Computed values

[r2SCAN with HSE06 band edges] AuGa₂/4H-SiC(0001) contact (remark: this method failed its lab check): φBn = 1.37 eV, φBp = 1.76 eV
[r2SCAN+rVV10 with HSE06 band edges] interface between rhodium(001) and silicon carbide (101̄0) (4H type): φBn = 1.85 eV
[r2SCAN+rVV10 with HSE06 band edges] tin monoxide (001) (P4/nmm) contacted by titanium disilicide (111) (Fddd) (remark: this method failed a lab check: a barrier's change between two metals on one substrate): φBn = -0.16 eV, φBp = 0.41 eV
[r2SCAN with HSE06 band edges] Zr on Si(110): φBn = 0.45 eV, φBp = 0.67 eV; vs observed: Zr on Si: Schottky barrier for electrons 0.55 eV (n-type), Schottky barrier for holes 0.55 eV ((111) face, p-type, polycrystalline contact, photoresponse)
[DFT-HSE06] Zn in place of Ga at the interface of ZrB2(0001) on GaN(0001), 2.85×10¹⁴ per cm² (remark: the cell has a built-in field; a lone dopant may differ; an idealized interface; the same calculation in r2SCAN failed its lab check on Si and Ge): Schottky barrier height for electrons = 1.62 eV, hole Schottky barrier height = 1.58 eV
[r2SCAN+rVV10 with HSE06 band edges] calcium sulfate (010) (Cmcm) contacted by TiRu(100) (Pm3̄m) (remark: this method failed a lab check: a barrier's change between two metals on one substrate): φBn = 1.70 eV, φBp = 6.51 eV
[r2SCAN with HSE06 band edges] ScPt/gallium nitride (0001) contact (remark: this method failed its lab check): φBn = 0.46 eV, φBp = 2.70 eV
[r2SCAN with HSE06 band edges] dinickel silicide/silicon(111) contact, with B segregation (remark: this method failed its lab check): φBn = 0.91 eV, φBp = 0.21 eV